Simulation summary

At the scalar-relativistic LDA level, the Mn + Os system (two neutral atoms in free space) (lowest-energy state found, classical scattering from the repulsive branch, as a function of c.m. collision energy) (remark: not checked against measurements) shows a σMT(E = 100 eV) of 3.86 Å², a σMT(E = 300 eV) of 2.61 Å², a σMT(E = 1000 eV) of 1.54 Å² and a σMT(E = 3000 eV) of 0.855 Å².

According to scalar-relativistic PBE0, the Li + Cu system (two neutral atoms in free space) (lowest-energy state found, classical scattering from the repulsive branch, as a function of c.m. collision energy) (remark: not checked against measurements) has a σMT(E = 100 eV) of 1.48 Å², a σMT(E = 300 eV) of 0.755 Å², a σMT(E = 1000 eV) of 0.307 Å² and a σMT(E = 3000 eV) of 0.119 Å².

At the scalar-relativistic MP2 level, the K + Pb system (two neutral atoms in free space) (lowest-energy state found, classical scattering from the repulsive branch, as a function of c.m. collision energy) (remark: not checked against measurements) shows a σMT(E = 100 eV) of 5.04 Å², a σMT(E = 300 eV) of 3.01 Å² and a σMT(E = 1000 eV) of 1.60 Å².

At the scalar-relativistic ωB97M-V level, the S + Te system (two neutral atoms in free space) (lowest-energy state found, classical scattering from the repulsive branch, as a function of c.m. collision energy) (remark: not checked against measurements; the basis may hold a barely bound electron too tightly) shows a σMT(E = 3000 eV) of 0.645 Å².

According to scalar-relativistic CCSD(T), the Ne + Ga system (two neutral atoms in free space) (lowest-energy state found, classical scattering from the repulsive branch, as a function of c.m. collision energy) (remark: not checked against measurements) has a σMT(E = 100 eV) of 2.70 Å².

At the scalar-relativistic PBE0 level, an isolated pair of neutral B and W atoms (lowest electronic state found, classical scattering by the repulsive part of the potential, by centre-of-mass energy) (remark: not checked against measurements) shows a σMT(E = 100 eV) of 2.50 Å², a σMT(E = 300 eV) of 1.47 Å², a σMT(E = 1000 eV) of 0.710 Å² and a σMT(E = 3000 eV) of 0.324 Å².

According to scalar-relativistic CCSD(T), the Zn + Nb system (two neutral atoms in free space) (lowest-energy state found, classical scattering from the repulsive branch, as a function of c.m. collision energy) (remark: not checked against measurements; less sure, as one determinant describes the pair poorly) has a σMT(E = 100 eV) of 4.11 Å².

At the scalar-relativistic Hartree-Fock level, a single gas-phase pair of neutral Ca atoms (lowest-energy state found, classical scattering from the repulsive branch, as a function of c.m. collision energy) (remark: not checked against measurements) shows a σMT(E = 100 eV) of 3.87 Å², a σMT(E = 300 eV) of 2.06 Å², a σMT(E = 1000 eV) of 0.969 Å² and a σMT(E = 3000 eV) of 0.428 Å².

At the scalar-relativistic LDA level, the Ar + Zr system (two neutral atoms in free space) (lowest-energy state found, classical scattering from the repulsive branch, as a function of c.m. collision energy) (remark: not checked against measurements) shows a σMT(E = 100 eV) of 4.19 Å², a σMT(E = 300 eV) of 2.48 Å², a σMT(E = 1000 eV) of 1.23 Å² and a σMT(E = 3000 eV) of 0.589 Å².

At the scalar-relativistic CCSD(T) level, the Ni + Te system (two neutral atoms in free space) (lowest-energy state found, classical scattering from the repulsive branch, as a function of c.m. collision energy) (remark: not checked against measurements; less sure, as one determinant describes the pair poorly) shows a σMT(E = 100 eV) of 4.32 Å².

At the scalar-relativistic PBE0 level, an isolated pair of neutral Li and Si atoms (lowest electronic state found, classical scattering by the repulsive part of the potential, by centre-of-mass energy) (remark: not checked against measurements) shows a σMT(E = 100 eV) of 1.36 Å², a σMT(E = 300 eV) of 0.649 Å², a σMT(E = 1000 eV) of 0.219 Å² and a σMT(E = 3000 eV) of 0.0659 Å².

According to scalar-relativistic MP2, a single gas-phase pair of neutral Ru atoms (lowest-energy state found, classical scattering from the repulsive branch, as a function of c.m. collision energy) (remark: not checked against measurements; less sure, as one determinant describes the pair poorly; far from CCSD(T), as second order isn't enough) has a σMT(E = 100 eV) of 4.40 Å², a σMT(E = 300 eV) of 3.00 Å², a σMT(E = 1000 eV) of 1.79 Å² and a σMT(E = 3000 eV) of 0.969 Å².

At the scalar-relativistic LDA level, the As + Bi system (two neutral atoms in free space) (lowest-energy state found, classical scattering from the repulsive branch, as a function of c.m. collision energy) (remark: not checked against measurements) shows a σMT(E = 100 eV) of 5.07 Å², a σMT(E = 300 eV) of 3.30 Å², a σMT(E = 1000 eV) of 1.89 Å² and a σMT(E = 3000 eV) of 1.04 Å².

At the scalar-relativistic PBE0 level, the Si + K system (two neutral atoms in free space) (lowest-energy state found, classical scattering from the repulsive branch, as a function of c.m. collision energy) (remark: not checked against measurements) shows a σMT(E = 100 eV) of 3.40 Å², a σMT(E = 300 eV) of 1.82 Å², a σMT(E = 1000 eV) of 0.781 Å² and a σMT(E = 3000 eV) of 0.334 Å².

At the scalar-relativistic CCSD(T) level, an isolated pair of neutral Zn and In atoms (lowest electronic state found, classical scattering by the repulsive part of the potential, by centre-of-mass energy) (remark: not checked against measurements) shows a σMT(E = 100 eV) of 4.44 Å² and a σMT(E = 300 eV) of 2.85 Å².

According to scalar-relativistic LDA, the Br + Sb system (two neutral atoms in free space) (lowest-energy state found, classical scattering from the repulsive branch, as a function of c.m. collision energy) (remark: not checked against measurements) has a σMT(E = 100 eV) of 5.04 Å², a σMT(E = 300 eV) of 3.16 Å², a σMT(E = 1000 eV) of 1.76 Å² and a σMT(E = 3000 eV) of 0.920 Å².

At the scalar-relativistic r²SCAN level, the O + Fe system (two neutral atoms in free space) (lowest-energy state found, classical scattering from the repulsive branch, as a function of c.m. collision energy) (remark: not checked against measurements) shows a σMT(E = 100 eV) of 1.94 Å², a σMT(E = 300 eV) of 1.15 Å², a σMT(E = 1000 eV) of 0.585 Å² and a σMT(E = 3000 eV) of 0.252 Å².

At the scalar-relativistic MP2 level, the Ga + I system (two neutral atoms in free space) (lowest-energy state found, classical scattering from the repulsive branch, as a function of c.m. collision energy) (remark: not checked against measurements) shows a σMT(E = 100 eV) of 4.65 Å² and a σMT(E = 300 eV) of 2.95 Å².

According to scalar-relativistic CCSD(T), an isolated pair of neutral B and In atoms (lowest electronic state found, classical scattering by the repulsive part of the potential, by centre-of-mass energy) (remark: not checked against measurements) has a σMT(E = 100 eV) of 2.57 Å², a σMT(E = 300 eV) of 1.45 Å², a σMT(E = 1000 eV) of 0.672 Å² and a σMT(E = 3000 eV) of 0.285 Å².

According to scalar-relativistic MP2, an isolated pair of neutral He and In atoms (lowest electronic state found, classical scattering by the repulsive part of the potential, by centre-of-mass energy) (remark: not checked against measurements) has a σMT(E = 100 eV) of 1.74 Å², a σMT(E = 300 eV) of 0.852 Å², a σMT(E = 1000 eV) of 0.352 Å² and a σMT(E = 3000 eV) of 0.129 Å².

According to scalar-relativistic r²SCAN, the O + Ti system (two neutral atoms in free space) (lowest-energy state found, classical scattering from the repulsive branch, as a function of c.m. collision energy) (remark: not checked against measurements) has a σMT(E = 100 eV) of 1.98 Å², a σMT(E = 300 eV) of 1.19 Å², a σMT(E = 1000 eV) of 0.573 Å² and a σMT(E = 3000 eV) of 0.233 Å².

According to scalar-relativistic PBE0, an isolated pair of neutral Sc and La atoms (lowest electronic state found, classical scattering by the repulsive part of the potential, by centre-of-mass energy) (remark: not checked against measurements) has a σMT(E = 100 eV) of 4.66 Å², a σMT(E = 300 eV) of 2.85 Å², a σMT(E = 1000 eV) of 1.46 Å² and a σMT(E = 3000 eV) of 0.752 Å².

According to scalar-relativistic r²SCAN, the Ca + Ga system (two neutral atoms in free space) (lowest-energy state found, classical scattering from the repulsive branch, as a function of c.m. collision energy) (remark: not checked against measurements) has a σMT(E = 100 eV) of 3.68 Å², a σMT(E = 300 eV) of 2.11 Å², a σMT(E = 1000 eV) of 1.06 Å² and a σMT(E = 3000 eV) of 0.532 Å².

According to scalar-relativistic PBE0, an isolated pair of neutral Na and Ca atoms (lowest electronic state found, classical scattering by the repulsive part of the potential, by centre-of-mass energy) (remark: not checked against measurements) has a σMT(E = 100 eV) of 2.95 Å², a σMT(E = 300 eV) of 1.50 Å², a σMT(E = 1000 eV) of 0.688 Å² and a σMT(E = 3000 eV) of 0.285 Å².

At the scalar-relativistic r²SCAN level, an isolated pair of neutral F and Sn atoms (lowest electronic state found, classical scattering by the repulsive part of the potential, by centre-of-mass energy) (remark: not checked against measurements) shows a σMT(E = 100 eV) of 3.23 Å², a σMT(E = 300 eV) of 1.92 Å², a σMT(E = 1000 eV) of 0.947 Å² and a σMT(E = 3000 eV) of 0.439 Å².

At the scalar-relativistic ωB97M-V level, the Ti + I system (two neutral atoms in free space) (lowest-energy state found, classical scattering from the repulsive branch, as a function of c.m. collision energy) (remark: not checked against measurements) shows a σMT(E = 100 eV) of 4.88 Å², a σMT(E = 300 eV) of 2.94 Å², a σMT(E = 1000 eV) of 1.49 Å² and a σMT(E = 3000 eV) of 0.757 Å².

According to scalar-relativistic Hartree-Fock, the K + Zn system (two neutral atoms in free space) (lowest-energy state found, classical scattering from the repulsive branch, as a function of c.m. collision energy) (remark: not checked against measurements) has a σMT(E = 100 eV) of 3.53 Å², a σMT(E = 300 eV) of 1.99 Å², a σMT(E = 1000 eV) of 1.03 Å² and a σMT(E = 3000 eV) of 0.505 Å².

According to scalar-relativistic LDA, an isolated pair of neutral C and Hg atoms (lowest electronic state found, classical scattering by the repulsive part of the potential, by centre-of-mass energy) (remark: not checked against measurements) has a σMT(E = 100 eV) of 2.81 Å², a σMT(E = 300 eV) of 1.69 Å², a σMT(E = 1000 eV) of 0.853 Å² and a σMT(E = 3000 eV) of 0.396 Å².

At the scalar-relativistic MP2 level, an isolated pair of neutral Cr and Sr atoms (lowest electronic state found, classical scattering by the repulsive part of the potential, by centre-of-mass energy) (remark: not checked against measurements; less sure, as one determinant describes the pair poorly; far from CCSD(T), as second order isn't enough) shows a σMT(E = 100 eV) of 3.86 Å², a σMT(E = 300 eV) of 2.42 Å², a σMT(E = 1000 eV) of 1.31 Å² and a σMT(E = 3000 eV) of 0.651 Å².

According to scalar-relativistic ωB97M-V, the F + Rh system (two neutral atoms in free space) (lowest-energy state found, classical scattering from the repulsive branch, as a function of c.m. collision energy) (remark: not checked against measurements) has a σMT(E = 100 eV) of 2.77 Å², a σMT(E = 300 eV) of 1.67 Å², a σMT(E = 1000 eV) of 0.868 Å² and a σMT(E = 3000 eV) of 0.404 Å².

According to scalar-relativistic MP2, an isolated pair of neutral Fe and Te atoms (lowest electronic state found, classical scattering by the repulsive part of the potential, by centre-of-mass energy) (remark: not checked against measurements; less sure, as one determinant describes the pair poorly) has a σMT(E = 100 eV) of 4.39 Å², a σMT(E = 300 eV) of 2.79 Å², a σMT(E = 1000 eV) of 1.50 Å² and a σMT(E = 3000 eV) of 0.792 Å².

At the scalar-relativistic r²SCAN level, the Sc + Sn system (two neutral atoms in free space) (lowest-energy state found, classical scattering from the repulsive branch, as a function of c.m. collision energy) (remark: not checked against measurements) shows a σMT(E = 100 eV) of 4.64 Å², a σMT(E = 300 eV) of 2.76 Å², a σMT(E = 1000 eV) of 1.43 Å² and a σMT(E = 3000 eV) of 0.722 Å².